With vdW-DF3-opt1, we obtain for CaGe4O9 in C2, no. 5 a calculated smallest direct gap of 3.159 eV. Calculations on AlF5K2 in P4/mmm, no. 123 with sX-LDA yield a calculated smallest direct gap of 9.279 eV.